Formula	Symmetry	Case	Functional	Remark	Result
InAl3Sb4	P-43m	-	DFT-HSE06	-	calculated band-gap energy 1.51 eV
Rb2Mn3Te4	Ibam	temperature: 300	Boltzmann equation in PET-OMat, on a structure that the potential relaxed and DFT didn't	-	mean frequency-normalised phonon linewidth at room temperature from MLIP-based Boltzmann transport 4.20 %; relative coherence contribution to the lattice thermal conductivity at room temperature (BTE, machine-learned potential) 21.00 %; MLIP-BTE ratio of four-phonon to total scattering for heat-conducting modes at room temperature 24.0 %; phonon mean free path at 50% cumulative lattice thermal conductivity at room temperature (BTE, machine-learning potential) 7.1 nm
V4PtAu5N2(0001) surface	P-6m2	-	DFT-r2SCAN	-	surface energy γ 0.81 J/m2
BaB3N3F2	P-3	-	DFT-HSE06	-	calculated band-gap energy 5.71 eV
OsO2Br2	I4/mmm	-	r2SCAN+rVV10	-	formation energy per atom -0.67 eV per atom
Ca2Zr7O16	Cm	-	DFT-r2SCAN	-	D_calc 4.92 g/cm³; E_coh 7.22 eV per atom
Tl2Ca2Pb2Mg3Ge4Se16	I-42d	-	DFT-HSE06	-	magnetic moment 0.00 μB/atom
L12 FeNi3	-	j: 0.3, double counting: fixed, bands: r2scan, kelvin: 600	r2SCAN+DMFT at 600 K with J = 0.3 eV and a fixed double counting, paramagnetic, with an assumed rate for phonons	with mostly assumed scattering	ρ (paramagnetic, DMFT, T = 600 K) 29 μΩ cm